Calculated properties

cubic Bi2TiCoO6 (Fm-3m) by GGA-PBEsol → magnetic moment 0.05 μB/atom
trigonal NbMoSe3Te (P3m1) by LDA (remark: doubtful: it includes the strain energy of another functional's geometry) → formation energy -0.65 eV per atom
tetragonal PdCoPt3Ni3 (P-4m2) by revPBE → DOS near E_F (about ±0.2 eV) 1.217 states/eV per atom, near-E_F spin polarization -63.24 %, highest spin moment of any atom 2.039 μ_B
orthorhombic Gd2Ga3Ge4 (Cmce) by PBE+U → cell volume per atom 20.5 Å^3/atom